Calculated properties

crystal	symmetry	case	functional	result
TiHfCr	Imma	-	DFT-LDA	DOS near E$_{F}$ (about ±0.2 eV) 1.592 states/eV per atom
Cl$_{4}$Si	I$\bar{4}$3m	under an applied pressure of 1.5 GPa	PBEsol+D3(BJ)	theoretical E$_{g}$ 5.80 eV
AlRh$_{4}$Sc$_{2}$Zn	P4/mmm	-	MACE-MPA-0 (machine-learned potential)	enthalpy of formation -0.94 eV/atom
Ag9Zn2	C2/m	-	MACE-MPA-0 (machine-learned potential)	lowest ω$_{opt}$(Γ) (< 0 if imaginary) 53.99 1/cm